Q: What does DFT (r2SCAN) give for Hf2CuAuGa2 in P3m1, trigonal?
A: The formation energy per atom is -0.51 eV/atom.

Task: estimate the DFT (r2SCAN) result for CaAg3Pd4O12 in Im-3, cubic.
Answer: formation energy per atom -0.67 eV/atom